Simulation summary

Crystal	System	Functional	Remark	net QTAIM charge of the adsorbate [e]	ΔE_vac on adsorption [eV]
ZrCl4 adsorption on GaAs(110) bearing Ga–OH and As–H terminations, one per top atom	non-dissociative adsorption, θ = 0.74 nm⁻²	r2SCAN+rVV10	the surface is metastable, as it has a lower form; at best metastable, as a reacted form is lower in r2SCAN+rVV10	-0.10	1.27